Simulation summary

compound & symmetry & system & theory & remark & result & observed \\
\hline
Mg2ZrIr3 & Cmmm & - & PBEsol & - & B_0 176 GPa & - \\
La2Rh3Ga & R-3m & - & r2SCAN & - & mass per unit volume 9.53 g cm⁻³; decomposition energy (negative if stable) -22 meV per atom; atomisation energy per atom 5.37 eV atom⁻¹; density of states at the Fermi level 0.38 per eV per atom & - \\
YScAl & Cmcm & (011) surface & r2SCAN & - & WF 3.16 eV & - \\
Ba3Nd4O9 & Cc & - & r2SCAN & - & clamped-ion permittivity ε_∞ computed with the r2SCAN functional 4.38 & - \\
TaP2 & C2/m & - & r2SCAN & - & mass per unit volume 8.44 g cm⁻³; decomposition energy (negative if stable) -58 meV per atom; atomisation energy per atom 5.66 eV atom⁻¹; density of states at the Fermi level 0.05 per eV per atom & density = 8.41 g/cm³ (NbAs2 type) \\
VBe8Si7As12P4 & P1 & - & r2SCAN & the magnetic order is undecided & magnetic moment 0.03 μ_B/atom & - \\
Ba2SrTeO6 & Fm-3m & - & r2SCAN & - & calculated E_g 4.30 eV & - \\
AgSbTe & Pnma & - & r2SCAN+rVV10 & - & B_0 42 GPa & - \\
Cd4SiSe6 & Cc & (001) surface & r2SCAN+rVV10 & - & specific surface energy 0.47 J/m^2 & - \\
(010)-oriented SrY2Si3O10 surface & P-1 & - & r2SCAN+rVV10 & - & electron affinity E_ea calculated with a semilocal XC functional 0.85 eV; semilocal IP 6.56 eV & - \\
Al3O3N & R-3m & fluorine at an interstitial site & r2SCAN & may include the filling of a band & binding energy E_b of one inserted F atom -0.43 eV & - \\
Cs2WO4 & Pnma & - & r2SCAN+rVV10 & - & average volume per atom 22.6 Å^3/atom & - \\